DFT results

Mn substituting for Cu at the (211) twin boundary in θ-CuAl2, 1.36 solute atoms per nm² by PBEsol + Landauer transport (remark: the same calculation in r2SCAN missed its lab check on pure metals' clean boundaries; may include another fault beside the boundary; what a magnetic solute adds depends strongly on the functional; the functionals differ on the solute's moment; may not be converged) -> specific resistance added to the clean boundary's 0.124 fΩ m², specific resistance 0.990 fΩ m², mean electron reflection probability 49.4 %, Landauer conductance per area 0.4990 ×10¹⁵ S/m²
interstitial oxygen at an asymmetric 77° grain boundary in hexagonal close-packed ruthenium, boundary planes (9 $\bar{5}$ $\bar{4}$ $\bar{3}$)/($\bar{3}$ 8 $\bar{5}$ $\bar{7}$), number 22 of 116 candidate sites, most stable first, ranked by a machine-learned force field, solute areal density 1.09 nm⁻² by PBEsol + Landauer transport (remark: the same calculation in r2SCAN missed its lab check on pure metals' clean boundaries) -> specific resistance added to the clean boundary's 0.062 fΩ m², specific resistance 0.768 fΩ m², mean electron reflection probability (incident from the (9 -5 -4 -3) grain) 53.2 %, mean electron reflection probability (incident from the (-3 8 -5 -7) grain) 56.6 %, Landauer conductance per area 0.7145 ×10¹⁵ S/m²